Simulation summary

PBE gives CoNiGeSi [Pmc21, No. 26] a DOS near E_F (about ±0.2 eV) of 0.358 states/eV per atom.